4H-SiC (No. 186), carbon monovacancy paired with a vanadium atom occupying a silicon lattice site, 4H polytype, charge +1, spin 1, on the hexagonal site of C and the hexagonal site of Si, about C3v symmetry, nucleus: V with 3 C at 2.01 to 2.02 Å, part of the defect and with the most spin
functional: DD-PBE0 on HSE06 geometries
remark: transition-metal guests' couplings missed their lab check; the orbital term is left out, and may be large
isotropic part of the ⁵¹V A tensor: -40.1 MHz
b(⁵¹V) (A∥ = a + 2b): 3.70 MHz